Simulation summary

Ba2FeO4 (P21/c) / r2SCAN+U / mean on site force constant (Ba): 94 N/m / mean on site force constant (Fe): 473 N/m / mean on site force constant (O): 150 N/m
Mg2Cd2TeSe3 (C2) / r2SCAN+rVV10 / rms displacement along one axis at 0 K (Mg): 0.062 Å / rms displacement along one axis at 0 K (Cd): 0.048 Å / rms displacement along one axis at 0 K (Te): 0.043 Å / rms displacement along one axis at 0 K (Se): 0.047 Å
CdCl2-type CoCl2 / r2SCAN+U+rVV10 / isochoric specific heat at 298 K: 0.536 J/(g K)
SrSe2 (I4/mcm), at T = 600 K / r2SCAN+rVV10 / frequency below which heat is carried (50%): 60 cm-1 / frequency below which heat is carried (90%): 114 cm-1
Yb(OH)2Cl (Pnma) / r2SCAN+rVV10 and HSE06 / strongest infrared line: 3678 cm-1 / strongest infrared line's intensity: 761 km/mol / total infrared intensity: 3230 km/mol / highest polar longitudinal frequency: 3706 cm-1
InAlN2 (Pmc21) / r²SCAN / mean linear thermal expansion (100 K): 0.5 ppm/K / mean linear thermal expansion (200 K): 2.2 ppm/K / mean linear thermal expansion (300 K): 3.7 ppm/K / mean linear thermal expansion (400 K): 4.5 ppm/K / mean linear thermal expansion (500 K): 5.0 ppm/K / mean linear thermal expansion (700 K): 5.5 ppm/K
post-perovskite CaRuO3 / r²SCAN / mean phonon frequency (Ca): 224 cm-1 / mean phonon frequency (Ru): 248 cm-1 / mean phonon frequency (O): 436 cm-1
Ga5P3Te2S (Pmm2), at T = 300 K / r²SCAN / frequency below which heat is carried (50%): 48 cm-1 / frequency below which heat is carried (90%): 100 cm-1